Computed values

* Ba2F7HMo2O5 (P1), gap: G0W0: G₀W₀@r²SCAN minimum vertical gap from one-shot GW before the excitonic correction 6.43 eV
* RbAuO2 (Cmcm), gap: G0W0: G₀W₀@r²SCAN minimum vertical gap from one-shot GW before the excitonic correction 4.55 eV